{"compound": "Si(110) with adsorbed H covering the rest of the surface", "system": "band of the bend of SiH bonded to Si (mixed with the bend of SiH bonded to three Si; one mode per cell) at the reacting site after the step SiH2Cl* → SiH* + HCl(g) (at two bonded surface atoms (Si-SiH2Cl and Si-H)), 1.3 nm² cell", "method": "r²SCAN+rVV10", "remark": "not checked against measurements; this method's intensities are noisy on Si and Ge, and weak ones by twofold or more; the product may have lower forms", "infrared intensity (per cell, field normal to the surface) [km/mol]": 2.3}
{"compound": "amorphous SiO2 with 4.1 OH per nm²", "system": "band of the rock of CH3 bonded to N (mixed with the rock of CH3 bonded to C; the lower in wavenumber of 2 such; 4 modes per cell) at the reacting site after the step O-H* + O-Hf(NEtMe)3* → (O)2Hf(NEtMe)2* + HNEtMe (earlier: Hf(NEtMe)4 binds at O-H and loses NEtMe as HNEtMe), 1.5 nm² cell", "method": "rev-vdW-DF2", "remark": "not checked against measurements; one small patch, and a learned potential made the glass; the product may have lower forms", "infrared intensity (per cell, field normal to the surface) [km/mol]": 4.3}
{"compound": "NH2/NH-terminated amorphous Si3N4 (4.3 NH2/nm², 4.3 NH/nm²)", "system": "band of the antisymmetric N-H stretch of weakly hydrogen-bonded NH2 bonded to Si (mixed with the symmetric N-H stretch of hydrogen-bonded NH2 bonded to Si; one mode per cell), 1.2 nm² cell", "method": "rev-vdW-DF2", "remark": "not checked against measurements; one small patch, and a learned potential made the glass", "infrared intensity (per cell, field normal to the surface) [km/mol]": 2.8}
{"compound": "hydroxylated β-Ga2O3(010) (5.8 terminal OH/nm², 5.8 bridging OH/nm²)", "system": "band of the O-H stretch of hydrogen-bonded OH bonded to two Ga (the 4th highest in wavenumber of 4 such; 2 modes per cell), 1.4 nm² cell", "method": "DFT (PBEsol)", "remark": "not checked against measurements", "infrared intensity (per cell, field normal to the surface) [km/mol]": 270}
{"compound": "H-saturated Ge(100)-2×1 (two H per dimer, one on each Ge)", "system": "band of the bend of GeH bonded to three Ge (4 modes per cell) at the reacting site after the step Ge-H* + MoO2Cl2 → Ge-MoO2Cl* + HCl, 1.3 nm² cell", "method": "DFT (PBEsol)", "remark": "not checked against measurements; the product may have lower forms", "infrared intensity (per cell, field normal to the surface) [km/mol]": 0.5}
{"compound": "4H-SiC(0001) with one Si–H bond at every outermost Si atom", "system": "band of the symmetric C-H stretch of CH3 bonded to Si (3 modes per cell) at the reacting site after the step Si-H* + SiMe3(NMe2) → Si-SiMe3* + HNMe2, 1.0 nm² cell", "method": "DFT (PBEsol)", "remark": "not checked against measurements; the product may have lower forms", "infrared intensity (per cell, field normal to the surface) [km/mol]": 10}
{"compound": "saturated AlN(10-10) with one Al–NH2 bond per topmost Al and one N–H bond per topmost N", "system": "band of the N-H stretch of weakly hydrogen-bonded NH bonded to three Al (2 modes per cell) at the reacting site before the step N-H* + SiMe3(NMe2) → N-SiMe3* + HNMe2, 0.9 nm² cell", "method": "DFT (PBEsol)", "remark": "not checked against measurements", "infrared intensity (per cell, field normal to the surface) [km/mol]": 46}
{"compound": "hydroxylated α-Al2O3(0001), with 15.3 bridging OH per nm²", "system": "band of the bend of CH bonded to two C and Hf (mixed with the C-C stretch of CH bonded to two C and Hf; the 4th highest in wavenumber of 8 such; 3 modes per cell) at the reacting site after the step O-H* + Hf(MeCp)2Me(OMe) → O-Hf(MeCp)2(OMe)* + CH4, 1.4 nm² cell", "method": "DFT (PBEsol)", "remark": "not checked against measurements; the product may have lower forms", "infrared intensity (per cell, field normal to the surface) [km/mol]": 4.7}
{"compound": "clean (-111) surface of HfO2 in the monoclinic phase", "system": "band of the symmetric C-H stretch of CH3 bonded to Si (3 modes per cell) at the reacting site after the step SiMe3(NMe2) → SiMe3* + NMe2*, 1.3 nm² cell", "method": "rev-vdW-DF2", "remark": "not checked against measurements; the product may have lower forms", "infrared intensity (per cell, field normal to the surface) [km/mol]": 0.9}
{"compound": "hydroxyl-covered monoclinic ZrO2(-111) with 4.5 bridged OH groups per nm²", "system": "band of the bend of OH bonded to two Zr (the higher in wavenumber of 2 such; 5 modes per cell) at the reacting site before the step O-H* + HfCl4 → O-HfCl3* + HCl, 1.3 nm² cell", "method": "r²SCAN+rVV10", "remark": "not checked against measurements", "infrared intensity (per cell, field normal to the surface) [km/mol]": 60}
{"compound": "fluorinated wurtzite ZnO(10-10), with 11.9 F per nm²", "system": "band of the antisymmetric Zn-F stretch of F bonded to three Zn (mixed with the skeletal bend at Zn bonded to four F and O; skeletal bend at Zn bonded to two F and two O; 12 modes per cell), 1.3 nm² cell", "method": "r²SCAN+rVV10", "remark": "not checked against measurements; less sure, as it couples to atoms that were held", "infrared intensity (per cell, field normal to the surface) [km/mol]": 17}
{"compound": "Si0.5Ge0.5(100)-(2×1) with the single dangling bond of every dimer atom passivated by H", "system": "band of the bend of GeH bonded to two Ge and Si (2 modes per cell) at the reacting site before the step Si-H* + Hf(NMe2)4 → Si-Hf(NMe2)3* + HNMe2, 1.2 nm² cell", "method": "rev-vdW-DF2", "remark": "not checked against measurements; one random arrangement of the alloy", "infrared intensity (per cell, field normal to the surface) [km/mol]": 0.4}
{"compound": "hydroxylated cubic bixbyite Y2O3(111) at a bridging OH coverage of 3.1 per nm²", "system": "band of the bend of OH bonded to three Y (the lower in wavenumber of 2 such; 6 modes per cell), 1.9 nm² cell", "method": "rev-vdW-DF2", "remark": "not checked against measurements", "infrared intensity (per cell, field normal to the surface) [km/mol]": 13}
{"compound": "clean Si0.75Ge0.25(001)-2×1", "system": "band of the umbrella of SiH3 bonded to Si (one mode per cell) at the reacting site after the step SiH4(g) → SiH3* + H* (at the two atoms of one dimer (bare Si and bare Si)), 2.4 nm² cell", "method": "rev-vdW-DF2", "remark": "not checked against measurements; the product may have lower forms", "infrared intensity (per cell, field normal to the surface) [km/mol]": 100}
{"compound": "GaN(10-10), with one OH on each top Ga and one H on each top N", "system": "band of the torsion of OH bonded to Ga (mixed with the skeletal bend at NH bonded to three Ga; 6 modes per cell), 1.0 nm² cell", "method": "r²SCAN+rVV10", "remark": "not checked against measurements; less sure, as it couples to atoms that were held", "infrared intensity (per cell, field normal to the surface) [km/mol]": 76}
{"compound": "bare Ru(0001) surface", "system": "band of the Mo-Cl stretch of Cl bonded to Mo and Ru (one mode per cell) at the reacting site after the step MoOCl4 → MoOCl3* + Cl*, 1.0 nm² cell", "method": "DFT (PBEsol)", "remark": "not checked against measurements; the product may have lower forms", "infrared intensity (per cell, field normal to the surface) [km/mol]": 1.5}